Calculated properties

Formula  System  Functional  Remark  Electron work function (EWF) with adsorbate [eV]
Ru(0001) with one hcp-bound O atom per four top-layer Ru atoms (2×2 periodicity)  intact adsorbed Al(NMe2)3, coverage 0.99 per nm²  r2SCAN on r2SCAN+rVV10 geometries  -  4.12
bare NiSi(010), in the setting Pnma, whose b is the shortest axis  intact adsorbed HNEtMe, coverage 0.89 per nm²  r2SCAN on r2SCAN+rVV10 geometries  the thin slab distorts; the surface is metastable, as it has a lower form  3.63
Si-terminated bare CoSi$_{2}$(111) surface (outermost trilayer Si-Co-Si)  intact adsorbed Zr(NMe2)4, coverage 0.91 per nm²  r2SCAN on r2SCAN+rVV10 geometries  -  3.30
bare Mo(110)  intact adsorbed H2, coverage 0.89 per nm²  r2SCAN on r2SCAN+rVV10 geometries  at best metastable, as a reacted form is lower  4.49
pristine Rh(111)  reacted Si2H6 (split into H2Si2 (on Rh) and 4 × H (on Rh)), coverage 1.01 per nm²  r2SCAN on r2SCAN+rVV10 geometries  other products may be lower  4.81
pristine Ir(111)  intact adsorbed Ta(NMe2)5, coverage 0.98 per nm²  r2SCAN on r2SCAN+rVV10 geometries  partly dissociated, with a bond stretched by over 18%  3.49
NiAl(110) (clean surface)  intact adsorbed SiH3(NEt2), coverage 1.08 per nm²  r2SCAN on r2SCAN+rVV10 geometries  -  3.59
pristine W(110)  adsorbed product of the step W(CO)6 → W(CO)5* + CO*, coverage 0.88 per nm²  r2SCAN on r2SCAN+rVV10 geometries  the product may have lower forms  5.22
bare RuAl(110)  reacted SiH4 (split into SiH2 (on Ru) and 2 × H (on Ru)), coverage 1.00 per nm²  r2SCAN on r2SCAN+rVV10 geometries  other products may be lower  4.95
TiN(100) (clean surface)  reacted SiHCl3 (split into Cl2HSi (on Ti) and Cl (on Ti)), coverage 0.86 per nm²  r2SCAN on r2SCAN+rVV10 geometries  other products may be lower  4.17
bare Cu(111)  intact adsorbed AlMe2F, coverage 1.14 per nm²  r2SCAN on r2SCAN+rVV10 geometries  -  4.83
clean (001) face of TiSi$_{2}$ in the C54 structure  intact adsorbed HfI4, coverage 0.64 per nm²  r2SCAN on r2SCAN+rVV10 geometries  the thin slab distorts; the surface is metastable, as it has a lower form  4.15